AlB$_3$As$_4$ (P$\bar{4}$3m)
functional: PET-OMAD-S+D3(BJ) (machine-learned potential)
formation energy: 0.1 eV/atom

CdCl2-type CoCl2 (R-3m), sheet, 1 layer
functional: rev-vdW-DF2
formation energy: -0.6 eV/atom

Mg$_2$HfZrTi$_2$O$_{10}$ (Cm)
functional: DFT-r2SCAN
formation energy: -3.4 eV/atom

hexagonal GaTe (P63/mmc), sheet, 1 layer
functional: PET-MAD-S 1.6 (machine-learned potential)
remark: doubtful: it includes the strain energy of another functional's geometry
formation energy: -0.4 eV/atom

InSbSeTe$_2$ (R3m)
functional: LAK
remark: doubtful: it includes the strain energy of another functional's geometry
formation energy: -0.2 eV/atom

BaH$_2$GeO$_4$ (I$\bar{4}$2d)
functional: WC
remark: doubtful: it includes the strain energy of another functional's geometry
formation energy: -1.9 eV/atom

NbSiC2 (P3m1)
functional: SevenNet-l3i5 (machine-learned potential)
formation energy: 0.0 eV/atom

B$_6$P (boron subphosphide) (R$\bar{3}$m)
functional: PET-MAD-S 1.6+D3(BJ) (machine-learned potential)
formation energy: -0.3 eV/atom
measured: formation enthalpy -129.7 kJ/mol (298 K, from white phosphorus; uncertainty up to 25 kcal/mol; assumed Debye temperature used, vapour equilibrium)

Ni2GeSi (Pmn21)
functional: DFT-PBE
remark: doubtful: it includes the strain energy of another functional's geometry
formation energy: -0.4 eV/atom

Mg$_2$Zn$_2$SeTe$_3$ (Pmm2)
functional: WC
formation energy: -0.6 eV/atom

Hf$_2$Ta$_3$ (C2/m)
functional: MS2
remark: doubtful: it includes the strain energy of another functional's geometry
formation energy: 0.1 eV/atom

ScIn3O6 (R3)
functional: SevenNet-0 (machine-learned potential)
formation energy: -2.1 eV/atom